{"formula": "a-Ta₂O₅ surface with an areal OH density of 4.7 × 10¹⁴ cm⁻²", "case": "reaction O-TaCl4* + H2O → O-TaCl3(OH)* + HCl (co-reactant's ligand exchange; following O-H* + TaCl5 → O-TaCl4* + HCl; the grafted Ta is bonded to one O of the surface; one surface proton has also moved), in-plane supercell area of 1.27 nm²", "xc": "r²SCAN+rVV10", "remark": "one patch of a glass that a learned potential made; the reference surface relaxed to a lower form", "d_Ta–O (newly formed bond, final state) [Å]": 1.90}